Simulation summary

crystal; symmetry; method; result
monoclinic Ag1 Au1 Ba1 Se4 Sn1; No. 5; r²SCAN+rVV10; "bulk/shear modulus ratio 2.73; longitudinal sound velocity vL 2.81 km/s; vt 1.39 km/s; average sound speed v_avg 1.56 km/s; Debye temperature 153 K; amorphous limit of the lattice thermal conductivity 0.33 W/m·K"
La5Pt5Au2; C2/m; r²SCAN; DOS at the Fermi level 0.56 per eV per atom
monoclinic Si1 Sr2 Zn1; No. 11; r²SCAN; "stiffness coefficient c11 55.8 GPa; stiffness coefficient c12 22.6 GPa; stiffness coefficient c13 16.5 GPa; stiffness coefficient c22 79.4 GPa; stiffness coefficient c23 25.7 GPa; stiffness coefficient c33 58.3 GPa"
hexagonal As1 N2 S1 Ti4; No. 187; r²SCAN; cell volume per atom 12 Å3/atom